DFT results

With r²SCAN+rVV10, we obtain for a surface O atom (bonded to 3 Al, and to Si of the adsorbate; level with the adsorbate-free surface's top heavy atom) beside reacted SiH3Cl (split into SiH3 (on O) and Cl (on Al)) on clean α-Al2O3(0001) (adsorbed at a surface density of 0.73 × 10¹⁴ per cm²) (remark: other products may be lower) an O-Al bond length (min) of 1.85 angstrom, a maximum O–Al bond length of 2.16 angstrom and an O–Si bond length to the adsorbate of 1.69 angstrom.